Compound; Symmetry; Case; experimental value; Theory; Remark; Result
perovskite-type GdRh₃B; -; applied [110]–[001] shear of +4.5%; -; DFT-LDA; -; "mean density of states in a window of roughly ±0.2 eV centred on E_F 0.668 states/eV per atom; spin polarisation in the vicinity of the Fermi level -0.18 %; largest atomic spin magnetic moment 7.082 Bohr magnetons"
LuYCo₄; F4̄3m; +1% [110] uniaxial strain; -; DFT (PBE); -; "mean density of states in a window of roughly ±0.2 eV centred on E_F 1.108 states/eV per atom; spin polarisation in the vicinity of the Fermi level -66.68 %; largest atomic spin magnetic moment 1.141 Bohr magnetons; strain-induced change in total energy 0.401 meV atom⁻¹; axial stress under uniaxial loading (tensile positive) 0.875 GPa"
Ca3NbCAs2; P-6m2; -; -; DFT (PBE); -; mean density of states in a window of roughly ±0.2 eV centred on E_F 0.601 states/eV per atom
NbWSe4; Cmmm; -; -; DFT (PBE); -; mean density of states in a window of roughly ±0.2 eV centred on E_F 0.740 states/eV per atom
silicon carbide (SiC); C2/c; -; -; optB86b-vdW; doubtful: the cells may differ in a second way, such as a distortion that only some of them made, so their differences needn't come from the stated change; mean density of states in a window of roughly ±0.2 eV centred on E_F 0.098 states/eV per atom
AgCuNiSn; Pmm2; -; -; DFT (PBE); -; mean density of states in a window of roughly ±0.2 eV centred on E_F 0.405 states/eV per atom
TiCrC₂; R3̄m; -; -; r2SCAN meta-GGA; -; "mean density of states in a window of roughly ±0.2 eV centred on E_F 0.447 states/eV per atom; mean magnitude of the group velocity on the Fermi surface 3.109 10⁵ m/s"
hcp copper; P6₃/mmc; -; -; r2SCAN meta-GGA; doubtful; mean density of states in a window of roughly ±0.2 eV centred on E_F 0.301 states/eV per atom
Si₂C₃; Imma; -; -; DFT (PBEsol); doubtful: the k-mesh, or the interpolation on it, may be too coarse; mean density of states in a window of roughly ±0.2 eV centred on E_F 0.245 states/eV per atom
PbCdZrTe4; R3m; -; -; rev-vdW-DF2; -; mean density of states in a window of roughly ±0.2 eV centred on E_F 0.351 states/eV per atom
ZrMoSiGe; P4/mmm; -; -; BLYP; -; mean density of states in a window of roughly ±0.2 eV centred on E_F 0.685 states/eV per atom
ordered PdGe₀.₅Si₀.₅; P2₁/m; in the unit cell of Ni₂GeSi; -; DFT (PBE); -; mean density of states in a window of roughly ±0.2 eV centred on E_F 0.198 states/eV per atom
Ti₂HfCN₂; P3m1; (0001) in-plane biaxial strain of +2%; -; TPSS; -; mean density of states in a window of roughly ±0.2 eV centred on E_F 0.363 states/eV per atom
GaBSb2; R3m; -; -; DFT (PBEsol); -; mean density of states in a window of roughly ±0.2 eV centred on E_F 0.065 states/eV per atom
Co₃NiSi₄; R3; -; -; r2SCAN meta-GGA; -; mean density of states in a window of roughly ±0.2 eV centred on E_F 0.368 states/eV per atom
Au₂In₃Bi; R3m; -; -; DFT (PBEsol); -; mean density of states in a window of roughly ±0.2 eV centred on E_F 0.390 states/eV per atom
dinickel silicide (Ni₂Si); Fm3̄m; -; -; DFT (PBE); doubtful: the cell's symmetry or starting geometry may have kept it from a lower structure; "mean density of states in a window of roughly ±0.2 eV centred on E_F 0.715 states/eV per atom; mean magnitude of the group velocity on the Fermi surface 4.393 10⁵ m/s"
CrMoN2; Pmm2; -1.5% biaxial strain in the (001) plane; -; r2SCAN meta-GGA; -; "mean density of states in a window of roughly ±0.2 eV centred on E_F 0.581 states/eV per atom; mean magnitude of the group velocity on the Fermi surface 3.689 10⁵ m/s"
IrCo; R-3m; -; -; DFT (PBEsol); -; "mean density of states in a window of roughly ±0.2 eV centred on E_F 1.371 states/eV per atom; mean magnitude of the group velocity on the Fermi surface 4.056 10⁵ m/s; spin polarisation in the vicinity of the Fermi level -6.46 %; largest atomic spin magnetic moment 1.285 Bohr magnetons; ħω_p (directional average) 7.888 eV; bare in-plane plasma frequency ω_p,ab 8.074 eV"
L12 Ni3Mn; Pm-3m; -; ordered moment = 3.18 μB (powder, for Mn, ordered, W = 0.905, neutron diffraction); DFT (PBE); -; "mean density of states in a window of roughly ±0.2 eV centred on E_F 1.015 states/eV per atom; mean magnitude of the group velocity on the Fermi surface 2.384 10⁵ m/s; spin polarisation in the vicinity of the Fermi level 5.65 %; largest atomic spin magnetic moment 3.148 Bohr magnetons"
LaB6; Pm-3m; at 7.5 GPa; -; r²SCAN+D3(BJ); -; mean density of states in a window of roughly ±0.2 eV centred on E_F 0.114 states/eV per atom
Ni3Cu3Sn2; Pm; -3% biaxial strain in the (001) plane; -; optB88-vdW; -; mean density of states in a window of roughly ±0.2 eV centred on E_F 0.484 states/eV per atom
MnIn₂TiO₆; P6̄m2; -1% [112̄0] uniaxial strain; -; revPBE; doubtful: the average over energy may be far from the value at the Fermi level itself, and can even change the other way; "mean density of states in a window of roughly ±0.2 eV centred on E_F 0.346 states/eV per atom; spin polarisation in the vicinity of the Fermi level 29.58 %"
cobalt monoboride (CoB); Pnma; -; -; rev-vdW-DF2; doubtful; mean density of states in a window of roughly ±0.2 eV centred on E_F 0.177 states/eV per atom